First-principles data

We ran WC on GaTi (space group Cmcm, no. 63) (remark: doubtful: it includes the strain energy of another functional's geometry) and found that its ΔE (vs. P4/mmm phase) is 40.13 meV atom⁻¹. We ran rVV10 on MoHfS₃Te (space group P3m1, no. 156) and found that its C33 is 55.79 GPa, its C44 is 7.47 GPa and its ν_H is 0.363. When CsRb2GaF6 (space group P-1) is calculated with WC (remark: doubtful: it includes the strain energy of another functional's geometry), the energy of mixing ΔE_mix (reference states: Rb₃GaF₆ and Cs₃GaF₆, both in space group P1̄) is 16.11 meV atom⁻¹. When Ir₄YCa (space group F4̄3m, no. 216) (biaxially strained by +3% in the (001) plane, cell otherwise fixed) is calculated with HISS (remark: doubtful: this method may have relaxed the cell to another structure than the given one; without LO-TO splitting), the highest optical phonon frequency at Γ is 222 1/cm. We ran SG4 on Mg2SiGeBi4 (space group I-4) (remark: without LO-TO splitting) and found that its highest optical phonon frequency at Γ is 299 1/cm. When RuSnGe (space group F4̄3m, no. 216) is calculated with DFT (r2SCAN), the electronic DOS in a window of about ±0.2 eV centered on the Fermi energy is 0.777 states/eV per atom, the average v_F is 4.916 10⁵ m/s, the free-carrier plasma energy averaged over all directions is 5.526 eV and the ρ × λ (directional average) is 9.104 10⁻¹⁶ Ω m². When Cd5S2Te3 (space group Imm2) is calculated with hybrid DFT (HSE06), the calculated energy gap is 1.18 eV. When GaGe2SbSe5 (space group P3m1) is calculated with rVV10, the electronic DOS in a window of about ±0.2 eV centered on the Fermi energy is 0.340 states/eV per atom. We ran DFT (PBEsol) on Cd₂Ag₂I₃Cl₃ (space group Cm, no. 8) (remark: doubtful) and found that its mean clamped-ion dielectric constant is 4.933 and its long-wavelength index of refraction (isotropic average) is 2.221. We ran rVV10 on Ga₂SiGeTe₂ (space group Cm, no. 8) and found that its mean atomic volume is 28.3 Å³/atom. We ran DFT (LDA) on VSe₂ (vanadium diselenide) (space group R3m, no. 160) (under an applied pressure of 4 GPa) and found that its magnetic moment per atom is 0.07 μ_B/atom. We ran PBEsol+SOC on GaPdHf (space group P6̄m2, no. 187) (remark: without LO-TO splitting) and found that its highest optical phonon frequency at Γ is 233 1/cm.